Simulation summary

compound & theory & a [Å] & lattice parameter c [Å] & theoretical density [g/cm3] & mean distance to the closest neighbouring atom [Å] & Ga–neighbour distance averaged over the 4 closest atoms [Å] & experiment \\
\hline
GaN & PBE & 3.219 & 5.244 & 5.909 & 1.968 & 1.970 & a = 3.189, c = 5.182 Å (hexagonal, 300 K), density = 6.095 g/cm³ (wurtzite, 300 K) \\